Simulation summary

We ran r2SCAN on wurtzite CdSe (P63mc) with Br on 2.78% of the Se sites (4.9×10²⁰ cm⁻³) (periodic array of neutral dopants, at the undoped r2SCAN+rVV10 lattice) (remark: not checked against measurements) and found that its shift of the Fermi level relative to the conduction band edge due to spin-orbit coupling (rigid-band undoped host, same electron count) is 0.002 eV. We ran r2SCAN on r2SCAN+rVV10 geometries on Ta-doped 2H-MoS2 (P63/mmc) with 3.12% of Mo sites substituted (5.8×10²⁰ cm⁻³) (bulk layered crystal, periodic array of neutral dopants, at the undoped r2SCAN+rVV10 lattice) (remark: not checked against measurements) and found that its (E_VBM − E_F)_SOC − (E_VBM − E_F)_noSOC for the rigid-band pristine host with the same number of holes is 0.000 eV.